Simulation summary

Crystal  Symmetry  System  Theory  Remark  Result  measured
film of 4H-CdBr2(0001) [4H polytype] on tetragonal K2PtCl4(100)  -  -  r2SCAN+rVV10 with HSE06 band edges  -  valence band lineup (CdBr2 measured from K2PtCl4) -2.62 eV; conduction band lineup (CdBr2 measured from K2PtCl4) -1.81 eV  -
SiC(110) [F-43m] covered by cubic FeRh(110)  -  -  r2SCAN+rVV10 with HSE06 band edges  this method failed a lab check: a barrier's change between two metals on one substrate  Schottky barrier Φ_n 0.865 eV; Schottky barrier Φ_p 1.36 eV  -
film of α-GaF3(0001) on β-TeO3(0001), fit 3  -  -  r2SCAN+rVV10 with HSE06 band edges  -  valence band lineup (GaF3 measured from TeO3) -1.95 eV; conduction band lineup (GaF3 measured from TeO3) 2.67 eV  -
amorphous Al0.6Zr0.4O1.7 on 4H-SiC  -  -  r2SCAN with hybrid band edges  a learned potential made the glass  valence-band offset ΔE_v (barrier for holes from 4H-SiC into Al0.6Zr0.4O1.7) 2.34 eV  -
orthorhombic LaGaO3  Pnma  -  r2SCAN  -  magnetic moment per atom 0.0 Bohr magnetons per atom  -
PtY on amorphous HfSiO4  -  -  r2SCAN  a learned potential made the glass; this method failed a lab check: effective work function on HfO₂  eWF 3.67 eV  -
V on BeTe(110)  -  -  r2SCAN  -  interface energy 1.05 J/m^2  -
MoSSe monolayer (Se side down) supported on Ti(10-11)  -  -  r2SCAN+rVV10  the sheet didn't stay whole  unrelaxed work of adhesion 2.57 J/m^2; vertical distance between the monolayer and the surface 1.92 Å; work function Φ of the contact 4.05 eV; change in vacuum level upon adsorption of the 2D material 1.16 eV  -
Ti2Ta4Ge2C3N  R-3m  -  r2SCAN  -  magnetic moment per atom 0.0 Bohr magnetons per atom  -
monoclinic HgCdO2(11-1) with a hexagonal MoP(10-11) overlayer  -  -  r2SCAN+rVV10  this method failed a lab check: work of separation  separation work 2.19 J/m^2  -
MgVO2  R-3m, No. 166  -  r2SCAN  -  magnetic moment per atom 0.0 Bohr magnetons per atom  -
Ti6SnN3  Cmcm, No. 63  compare: mixture  PBEsol against the same mixture relaxed again  -  PBEsol energy relative to the mixture of competing phases 35 meV atom⁻¹  -
Ir(001) on an Y2Si2O7(110) substrate  -  -  r2SCAN+rVV10 with HSE06 band edges  -  Schottky barrier Φ_n 2.93 eV  -
P42/mnm MgF2(101) on I4/mmm Bi2O2Se(112), fit 2  -  -  r2SCAN+rVV10 with HSE06 band edges  -  valence band lineup (MgF2 measured from Bi2O2Se) -5.22 eV; conduction band lineup (MgF2 measured from Bi2O2Se) 3.46 eV  -
Ti2AlN  P4/nmm, No. 129  -  r2SCAN  -  ρ_calc 4.39 g cm⁻³; E_hull (compound itself excluded from the hull) 153 meV atom⁻¹; crystal binding energy relative to isolated atoms 5.57 eV atom⁻¹; DOS(E_F) 0.47 per eV per atom  Ti2AlN (hexagonal H phase, P63/mmc): density = 4.31 g/cm³ (298 K, calculated from lattice parameters)
orthorhombic CsO(010) with a hexagonal WSe2(0001) overlayer  -  -  r2SCAN+rVV10  -  separation work 0.364 J/m^2; shortest distance across the interface 3.27 Å; interfacial dipole 1.52 eV  -
Pmmn Cu3Ge(001) on R-3m MgCN2(01-12)  -  -  r2SCAN+rVV10  -  shortest distance across the interface 2.15 Å; interfacial dipole 0.983 eV  -
rhombohedral BaTiF6(11-20) with a rhombohedral SrSn2As2(0001) overlayer  -  -  r2SCAN+rVV10  this method failed a lab check: work of separation  separation work 0.200 J/m^2  -
Ir(001) on an YTaO4(010) substrate  -  -  r2SCAN+rVV10  -  interface distance d_int 1.99 Å  -
film of trigonal CaI2(0001) on TiO2(100) [P42/mnm]  -  -  r2SCAN+rVV10 with HSE06 band edges  -  valence band lineup (CaI2 measured from TiO2) 1.56 eV; conduction band lineup (CaI2 measured from TiO2) 2.46 eV  -
cubic CdTe(110) with a rhombohedral Ga3PO7(11-20) overlayer  -  -  r2SCAN+rVV10  -  separation work 0.922 J/m^2; shortest distance across the interface 2.10 Å; interfacial dipole 0.390 eV  -
CoNi2Be3  P4/mmm, No. 123  -  r2SCAN  -  elastic shear modulus 136 GPa; elastic modulus 334 GPa  -
monoclinic Cu2SiSe3(010) with an orthorhombic Sb2Se3(101) overlayer  -  -  r2SCAN+rVV10  -  separation work 0.278 J/m^2; shortest distance across the interface 2.43 Å; interfacial dipole -0.388 eV  -
SrGe2As2  P42mc, No. 105  -  r2SCAN  -  bulk modulus 51 GPa  -